Simulation summary

CsRb3Cu2As2 (No. 6), As-site Sn (Sn_As) (9-fold site), 25% Sn doping by DFT (r2SCAN) -> total magnetic moment per cell 1 μB, highest spin moment of any atom 0.147 μB
Li2MnTeO6 (No. 5), neutral Li self-interstitial (Li_i), 30 atoms per supercell by r2SCAN+rVV10 -> total magnetic moment per cell 8 μB, highest spin moment of any atom 2.457 μB
anorpiment (diarsenic trisulfide), As-site Pb (Pb_As) (site 1 of 4), site fraction 1/16 by B3LYP (remark: doubtful) -> total magnetic moment per cell 1 μB
Mg2MnI6, neutral Mg vacancy (V_Mg) in a sheet, 36 atoms per supercell by optPBE-vdW -> total magnetic moment per cell 18 μB, highest spin moment of any atom 4.308 μB
TlInBr3 (R3), Pb substituting for In (site 2 of 2), 1 in 6 by TASK (remark: doubtful: the moment doesn't fit the electron count, so bands are partly filled on this k-mesh) -> total magnetic moment per cell 0.778 μB, highest spin moment of any atom 0.234 μB
CaGd2O4 (No. 227), O-site N (N_O), site fraction 1/16 by DFT (PBEsol) (remark: doubtful) -> total magnetic moment per cell 55 μB, highest spin moment of any atom 6.852 μB
ZnSi3O7 (No. 9), neutral Zn vacancy (V_Zn), 44 atoms per supercell by DFT (PBEsol) -> total magnetic moment per cell 2 μB, highest spin moment of any atom 0.604 μB
Mn2CoAl (No. 216), Co-site Pd (Pd_Co), site fraction 1/8 by DFT (PBEsol) (remark: doubtful) -> total magnetic moment per cell 17 μB, highest spin moment of any atom 2.514 μB
Al3BN2P2 (No. 115), neutral N vacancy (V_N), 64 atoms per supercell by DFT (r2SCAN) -> total magnetic moment per cell 1 μB
SrMnF5 (No. 15), Mn-site Cd (Cd_Mn), site fraction 1/4 by DFT-LDA (remark: not the ground state) -> total magnetic moment per cell 11 μB, highest spin moment of any atom 3.287 μB
chromium dinitride (No. 194), neutral Cr vacancy (V_Cr), 54 atoms per supercell by DFT (PBEsol) (remark: doubtful) -> total magnetic moment per cell 0.158 μB, highest spin moment of any atom 0.010 μB
K2ThF6 (P-62m), neutral F vacancy (10-fold site), 27-atom cell by r2SCAN+D4 -> total magnetic moment per cell 1 μB, highest spin moment of any atom 0.116 μB